{"compound": "otherwise H-passivated (111) surface of Si", "system": "band of the bend of SiH bonded to three Si (2 modes per cell) at the reacting site after the step SiH4(g) → SiH3* + H* (at two neighbouring top atoms (bare Si and bare Si)), 1.2 nm² supercell", "method": "PBEsol", "remark": "not checked against measurements; the product may have lower forms; rough, from few k-points", "in-plane IR intensity per cell (x + y) [km/mol]": 640}